Compound, Theory, Al-F separation at the saddle point for the dissociating bond [Å], "Transition-state imaginary-mode wavenumber with immobile slab atoms, sign dropped [1/cm]", net Bader charge of the adsorbate at the transition state [e], Zero-point energy contribution to the forward activation barrier [eV]
*Al(CH3CH(CH2)CH3)2F → *Al(CH3CH(CH2)CH3)2 + *F on γ-TiAl(110) (Al-terminated), rev-vdW-DF2, 3.19, 114, -1.48, -0.02